At the r2SCAN+rVV10 level, monoclinic LiHgO in C2/m shows an E<sub>form</sub> of -1.12 eV per atom.
At the r2SCAN+rVV10 level, orthorhombic Mg<sub>2</sub>RhBi<sub>5</sub> in Cmcm shows an E<sub>form</sub> of -0.11 eV per atom.
According to r2SCAN+rVV10, C10H8Cl2O4 in P-1 has an E<sub>form</sub> of -0.36 eV per atom.
At the r2SCAN+U level, SrAcCrO4 in I4mm shows an E<sub>form</sub> of -3.16 eV per atom.
According to r2SCAN+U, trigonal TlCdMoF<sub>6</sub> in P-31c has an E<sub>form</sub> of -2.48 eV per atom.
According to r2SCAN+U, MgV4O10 in P-1 has an E<sub>form</sub> of -2.48 eV per atom.
According to r2SCAN+rVV10, monoclinic NiCrTe<sub>4</sub> in P2/m has an E<sub>form</sub> of -0.29 eV per atom.
According to DFT (r2SCAN), trigonal Sr<sub>6</sub>Au<sub>2</sub>N<sub>3</sub>Cl in P-3m1 has an E<sub>form</sub> of -1.05 eV per atom.
According to DFT (r2SCAN), orthorhombic SrAgZn<sub>2</sub>In in Imm2 has an E<sub>form</sub> of -0.28 eV per atom.
At the DFT (r2SCAN) level, orthorhombic Ra<sub>2</sub>Al<sub>2</sub>O<sub>5</sub> in Ima2 shows an E<sub>form</sub> of -2.93 eV per atom.
At the DFT (r2SCAN) level, orthorhombic Zr<sub>2</sub>NbCo<sub>2</sub> in Immm shows an E<sub>form</sub> of -0.14 eV per atom.
At the DFT (r2SCAN) level, hexagonal Sc<sub>3</sub>FeAl<sub>3</sub>Ge<sub>2</sub> in P-62m shows an E<sub>form</sub> of -0.69 eV per atom.